Compound & Space group & Theory & Remark & Magnetic moment [μB/atom] \\
\hline
PbLa4Si3O13 & P63 & r²SCAN & - & 0.00 \\
SrLa5BiS7 & P1 & r²SCAN & - & 0.00 \\
YAl7N8 & P3m1 & r²SCAN & - & 0.00 \\
KInBi intermetallic & #129 & r2SCAN+rVV10 & - & 0.00 \\
CaBiTe4 (calcium bismuth telluride) & #164 & r²SCAN & - & 0.00 \\
Li6ScGaN4 (lithium scandium gallium nitride) & #199 & r²SCAN & - & 0.00 \\
VWReSe3S3 & #173 & r2SCAN+rVV10 & - & 0.00 \\
Lu2ZrN3 (lutetium zirconium nitride) & #139 & r²SCAN & - & 0.00 \\
Cr2SiO5 & #2 & r²SCAN & - & 0.00 \\
AgGa2Si2AsP4 & #1 & r²SCAN & - & 0.00 \\
CsZnGaTe3 (cesium zinc gallium telluride) & #15 & r²SCAN & - & 0.00 \\
Sn2Sb (tin antimonide) & #166 & r2SCAN+rVV10 & - & 0.00 \\
AgIn3Te5 (silver indium telluride) & #146 & r2SCAN+rVV10 & - & 0.00 \\
Ta2V4O9 (tantalum vanadium oxide) & #165 & r2SCAN+U & - & 0.00 \\
AuBr (gold bromide) & #216 & r2SCAN+rVV10 & - & 0.00 \\
RuAs2 (ruthenium arsenide) & #64 & rev-vdW-DF2 & - & 0.00 \\
KMn2As2 (potassium manganese arsenide) & #139 & r²SCAN & - & 0.00 \\
ScFeSi3 (scandium iron silicide) & #107 & r²SCAN & - & 0.00 \\
Co2AlSi2 (cobalt aluminum silicide) & #164 & r²SCAN & - & 0.00 \\
Ta5CN4 & #38 & r²SCAN & - & 0.00 \\
BaCaSi (barium calcium silicide) & #129 & rev-vdW-DF2 & - & 0.00 \\
AuAlTe2 & I-42d & r2SCAN+rVV10 & - & 0.00 \\
Cu4AlS5 (copper aluminum sulfide) & #82 & r²SCAN & - & 0.00 \\
CuPd4O5 (copper palladium oxide) & #66 & r2SCAN+U & - & 0.00 \\
PaB12 (protactinium boride) & #194 & r²SCAN & - & 0.00 \\
Sc6SbS4 & #63 & r²SCAN & - & 0.00 \\
fcc Zr & - & r²SCAN & - & 0.00 \\
Li3PtGaGe (lithium platinum gallium germanide) & #156 & r²SCAN & - & 0.00 \\
Rb4FeCrO8 (rubidium iron chromium oxide) & #31 & r2SCAN+U & the magnetic order is undecided & 0.14 \\
BiSn4PTe4 & #12 & r²SCAN & - & 0.00 \\
TaVIr2Ge2 (tantalum vanadium iridium germanide) & #115 & r²SCAN & - & 0.00 \\
Cs4Cu2Cd5S8 (cesium copper cadmium sulfide) & #50 & r²SCAN & - & 0.00 \\